Within r2SCAN+rVV10, monoclinic Ba2SrB2S6 (C2/m, No. 12) is found to have an electron mass (at 7° from the normal to the ab plane) of 0.65 m_e, an electron mass (along b) of 0.70 m_e and an electron mass (at 7° from a) of 1.4 m_e.